First-principles data

| crystal | case | functional | remark | segregation energy from interstitial solution in bulk copper to the energetically most favourable site (negative if bound) [eV] |
|---|---|---|---|---|
| O-doped Σ7 (321)[-111] symmetric tilt grain boundary in fcc Cu | one segregated atom for every 0.96 nm² of boundary | RPBE | the same calculation in r2SCAN missed its lab check | -0.78 |